- polar orthorhombic (Pca21) ZrO2 with Al on 12.5% of the cation sites and compensating vacancies on 3.12% of the O sites, clamped to the polar phase's (001) plane at 0% biaxial strain, in its own lowest orientation, one quasi-random Zr28Al4O62 cell: r²SCAN+rVV10 (remark: not checked against measurements; the best-oriented polar phase is strongly distorted) energy relative to the monoclinic film 16.5 meV per formula unit
- α-Al₂O₃, magnesium–nitrogen complex (Mg_Al–N_O), most favourable atomic arrangement for each defect charge: HSE06 (remark: the supercell may bias an open shell's anisotropy; not checked against measurements) change in formation energy at a hydrostatic volume change of -1.5% (charge +1, Fermi level at the valence band top) 206 meV, change in formation energy at a hydrostatic volume change of +1.5% (charge +1, Fermi level at the valence band top) -207 meV, change in formation energy at -2% biaxial strain in the (001) plane (charge +1, Fermi level at the valence band top) 560 meV, change in formation energy at +2% biaxial strain in the (001) plane (charge +1, Fermi level at the valence band top) -400 meV, change in formation energy at -1% strain under uniaxial stress along [100] in the most favourable orientation (charge +1, Fermi level at the valence band top) 79 meV, change in formation energy at +1% strain under uniaxial stress along [100] in the most favourable orientation (charge +1, Fermi level at the valence band top) -99 meV